Calculated properties

Compound & Symmetry & System & Theory & Result \\
\hline
La$_{2}$Ta$_{2}$(TeO$_{4}$)(PO$_{4}$)$_{4}$(SO$_{4}$) & No. 1 & - & HSE06 & calculated direct gap E$_{g}$^dir 4.07 eV; bandgap calculated with spin–orbit coupling (SOC) 4.05 eV; mass per unit volume 3.94 g cm⁻³; ΔE vs. competing phases 96 meV atom⁻¹ \\
B6As & R-3m & (10-11) surface, atoms: as cut & r2SCAN+rVV10 & depth of the valence band maximum below the vacuum level in semilocal DFT 7.26 eV; χ (semilocal DFT) 4.41 eV \\
PrCuSi & No. 194 & - & r²SCAN & signed spin polarisation of the current (majority +, minority −) 0.00 %; lowest intraband plasma frequency over all polarization directions 1.59 eV; ω$_{p}$ (maximum over directions) 3.32 eV; resistivity scaling figure of merit ρ$_{0}$ × λ 28.2 10⁻¹⁶ Ω m²; product of bulk resistivity and mean free path along the most favourable axis 22.1 10⁻¹⁶ Ω m²; product of bulk resistivity and mean free path along the least favourable axis 63.9 10⁻¹⁶ Ω m² \\
B20 PdGa & - & - & LDA & modulus of rigidity (G) 63 GPa; Young's modulus (Y) 168 GPa \\
Sr2LuNbO6 & P21/c & - & r²SCAN & mass per unit volume 6.50 g cm⁻³; ΔE vs. competing phases -47 meV atom⁻¹; cohesive energy (E$_{coh}$) 6.54 eV/atom \\
Rb4AuI3 & Cmmm & - & HSE06 & calculated direct gap E$_{g}$^dir 3.86 eV; bandgap calculated with spin–orbit coupling (SOC) 3.80 eV \\
Ta$_{3}$Cu$_{2}$N & No. 213 & - & r²SCAN & bulk modulus B 237 GPa \\
Cu$_{2}$BeSiTe$_{4}$ & No. 121 & - & the study of doping limits (r2SCAN, against HSE06's band edges) & n-type doping limit (E$_{CBM}$ − E$_{F}$) 0.695 eV; lowest Fermi level attainable by p-type doping, referenced to the VBM -0.25 eV \\
MgRu2O6 & P42/mnm & interstitial Cl & r²SCAN & relaxation volume of one Cl interstitial 13.3 Å³; total magnetic moment of the cell with one extra Cl atom relative to the pristine cell 0.44 μ_B \\
hexagonal strontium nickelate & - & start: r²SCAN & GW (G0W0@r2SCAN) & calculated energy band gap 2.81 eV \\
Ag$_{2}$ZnGeTe$_{4}$ & No. 121 & (110) surface plane & r²SCAN & specific surface energy 0.32 J/m^2 \\
Ti$_{6}$Ga$_{2}$C & No. 123 & (100) surface plane & r²SCAN & specific surface energy 1.90 J/m^2 \\
MgHfF6 & Fm-3m & - & r²SCAN & modulus of rigidity (G) 41 GPa; Young's modulus (Y) 105 GPa \\
Cu6ScO8 & Fm-3m & (331) surface & r²SCAN & specific surface energy 1.00 J/m^2 \\
NaBe$_{7}$Sn$_{8}$As$_{16}$ & No. 82 & - & r²SCAN & E$_{f}$ -0.20 eV/atom \\
inverse spinel NFO & No. 74 & - & r2SCANh & E$_{g}$ (r2SCANh) 1.97 eV; minimum direct gap minus fundamental gap from r2SCANh 0.32 eV \\